amorphous In-Zn oxide (In:Zn = 1:2), O atom (bonded to 1 In and 3 Zn; 2.90 Å from the defect) at interstitial H (charge -1; as H on metal; nearest metals Zn at 1.8 Å, In at 2.0 Å, In at 2.1 Å, Zn at 2.9 Å and Zn at 2.9 Å) | r2SCAN meta-GGA (remark: not checked against measurements; a learned potential made the glass; usually not the lowest form at this charge; includes a lasting rearrangement of the glass; without the cell's charged background, about 0.2 eV higher per unit of positive charge; with the core hole its sign may differ) | O 1s binding energy shift without final-state effects, relative to the O average in the defect-free film -0.04 eV | initial-state chemical shift of the O 1s XPS binding energy from the same atom's defect-free value 0.03 eV
GaAs(100)-(2×2), ending in As-S pairs, recoil ejection of As from the surface, kick along the outward normal to the As atom, which has 2 As-Ga and 1 As-S bonds to the surface and is outermost, 1.28 nm² cell at 0 K | r2SCAN meta-GGA | mean d_As-Ga to the surface prior to the kick 2.52 Å | As–S bond length to the surface before the recoil 2.36 Å | Bader charge on the kicked As atom before the kick -0.10 e | average Bader charge on the bonded Ga neighbours prior to recoil 0.77 e | average Bader charge on the bonded S neighbours prior to recoil -0.76 e
otherwise hydrogen-covered germanium (001)-(2×1) surface, reaction SiCl4(g) → SiCl3* + Cl* (dissociative adsorption) at the two atoms of one dimer (bare Ge and bare Ge), 2.56 nm² surface cell | RPBE//r2SCAN+rVV10 (remark: r2SCAN+rVV10 missed its lab check on barriers) | reverse barrier (largest rise from a minimum to a saddle) 1.58 eV
HfN (hafnium mononitride) (space group Fm-3m), helium trapped by the nitrogen vacancy | PBEsol on rescaled r2SCAN geometries (remark: not checked against measurements) | common logarithm of the vacancy content per matrix atom that puts half of the He in He–vacancy complexes at 100 °C -12.6 | common logarithm of the vacancy content per matrix atom that puts half of the He in He–vacancy complexes at 400 °C -7.5 | common logarithm of the vacancy content per matrix atom that puts half of the He in He–vacancy complexes at 800 °C -5.2